Calculated properties

| Crystal | Space group | System | Method | Result |
|---|---|---|---|---|
| monoclinic SnBa2Te3 | C2/c | (001) slab, d_slab = 18.1 Å | HSE06 | mean distance to the nearest neighbour 3.127 Å; distance between the film's outermost nuclei 16.82 Å; shortest distance between two atoms 2.932 Å |
| monoclinic InAgMg2Se4 | Cm | (010) slab, d_slab = 10.6 Å | HSE06 | mean distance to the nearest neighbour 2.538 Å; distance between the film's outermost nuclei 9.230 Å; shortest distance between two atoms 2.449 Å |
| Mg3VRh4 | R-3m | (10-10) surface, 3.7 Å film | r2SCAN | mean distance to the nearest neighbour 2.449 Å; distance between the film's outermost nuclei 3.678 Å; shortest distance between two atoms 2.154 Å |
| orthorhombic NiRb2Sb2 | Cmcm | (100) slab, d_slab = 7.3 Å | r2SCAN | mean distance to the nearest neighbour 2.887 Å; distance between the film's outermost nuclei 5.301 Å; shortest distance between two atoms 2.505 Å |
| rhombohedral ZnCdSe2 | R3m | (11-20) slab, d_slab = 8.3 Å | r2SCAN | mean distance to the nearest neighbour 2.483 Å; distance between the film's outermost nuclei 7.053 Å; shortest distance between two atoms 2.386 Å |
| monoclinic Pb5S2I6 | C2/m | ultrathin sheet, 1-layer | r²SCAN+rVV10 | mean distance to the nearest neighbour 2.997 Å; height between the outermost atoms 5.393 Å; lattice constant a 4.462 Å; lattice constant b 31.23 Å |
| trigonal InAgNi2 | P-3m1 | (10-10) slab, d_slab = 5.8 Å | r2SCAN | mean distance to the nearest neighbour 2.465 Å; distance between the film's outermost nuclei 4.548 Å; shortest distance between two atoms 2.364 Å |
| tetragonal GaFeZr4 | P4/mcc | (110) slab, d_slab = 13.7 Å | r2SCAN | mean distance to the nearest neighbour 2.666 Å; distance between the film's outermost nuclei 13.02 Å; shortest distance between two atoms 2.396 Å |
| tetragonal Au2Ta3 | I4/mmm | (001) slab, d_slab = 7.6 Å | r2SCAN | mean distance to the nearest neighbour 2.835 Å; distance between the film's outermost nuclei 6.105 Å; shortest distance between two atoms 2.831 Å |
| Pb2SeTe | I41/amd | (101) surface, 11.2 Å film | HSE06 | mean distance to the nearest neighbour 2.942 Å; distance between the film's outermost nuclei 10.19 Å; shortest distance between two atoms 2.829 Å |
| rhombohedral Mo7Ta | R-3m | (10-10) slab, d_slab = 6.4 Å | r2SCAN | mean distance to the nearest neighbour 2.613 Å; distance between the film's outermost nuclei 5.038 Å; shortest distance between two atoms 2.525 Å |
| WAl | - | (001) film, about 12 Å thick ({100} on the underlying cubic axes), with Cu for the outermost Al | PBEsol | mean distance to the nearest neighbour 2.663 Å; height between the outermost atoms 9.795 Å; distance from a replaced site to the nearest atom of the rest of the film 2.658 Å |
| orthorhombic SnNi2Ce2 | Immm | (010) slab, d_slab = 8.6 Å | PBEsol | mean distance to the nearest neighbour 2.574 Å; distance between the film's outermost nuclei 7.182 Å; shortest distance between two atoms 2.274 Å |
| orthorhombic CoYbO3 | Pnma | (100) slab, d_slab = 10.8 Å | r2SCAN | mean distance to the nearest neighbour 1.935 Å; distance between the film's outermost nuclei 9.922 Å; shortest distance between two atoms 1.827 Å |
| monoclinic Sb6Se2Te7 | Cm | ultrathin sheet, 1-layer | HSE06+D3 | mean distance to the nearest neighbour 2.947 Å; height between the outermost atoms 7.331 Å; lattice constant a 4.185 Å; lattice constant b 21.79 Å |
| hexagonal titanium | P6/mmm | (10-11) slab, d_slab = 11.4 Å | r2SCAN | mean distance to the nearest neighbour 2.659 Å; distance between the film's outermost nuclei 9.967 Å; shortest distance between two atoms 2.629 Å |
| tetragonal Ag2Pd | I4/mmm | (001) slab, d_slab = 11.8 Å | r2SCAN | mean distance to the nearest neighbour 2.800 Å; distance between the film's outermost nuclei 9.780 Å; shortest distance between two atoms 2.793 Å |
| Ga2In3Mg4 | - | (110) surface slab, about 8 Å thick, orientation given in the ordered crystal's axes, with mercury in place of the outermost indium | PBEsol | mean distance to the nearest neighbour 2.794 Å; height between the outermost atoms 6.062 Å; distance from a replaced site to the nearest atom of the rest of the film 2.705 Å |
| orthorhombic Hg4MgSeTe4 | Imm2 | (010) slab, d_slab = 9.1 Å | r2SCAN | mean distance to the nearest neighbour 2.714 Å; distance between the film's outermost nuclei 7.970 Å; shortest distance between two atoms 2.530 Å |
| hexagonal Co2La | P6/mmm | (11-20) slab, d_slab = 9.7 Å | PBEsol | mean distance to the nearest neighbour 2.446 Å; distance between the film's outermost nuclei 7.903 Å; shortest distance between two atoms 2.156 Å |
| TiFeP | Pnma | (001) surface, 13.4 Å film | PBEsol | mean distance to the nearest neighbour 2.319 Å; distance between the film's outermost nuclei 12.31 Å; shortest distance between two atoms 2.213 Å |
| hexagonal Rb3OI | P63/mmc | (11-20) slab, d_slab = 15.4 Å | HSE06 | mean distance to the nearest neighbour 2.885 Å; distance between the film's outermost nuclei 15.05 Å; shortest distance between two atoms 2.612 Å |
| orthorhombic La4SbSe2S | Imma | (110) slab, d_slab = 15.2 Å | r2SCAN | mean distance to the nearest neighbour 2.998 Å; distance between the film's outermost nuclei 13.00 Å; shortest distance between two atoms 2.858 Å |
| trigonal Sn2Ca6O | P-3m1 | (0001) slab, d_slab = 11.3 Å | r2SCAN | mean distance to the nearest neighbour 2.627 Å; distance between the film's outermost nuclei 8.472 Å; shortest distance between two atoms 2.345 Å |